* trigonal ordered Ge0.25Si0.75O2 [P312], P312 order with 50% unlike pairs: PBE0 (remark: doubtful: it includes the strain energy of another functional's geometry) total energy with respect to the P3-ordered phase 0.088 meV/atom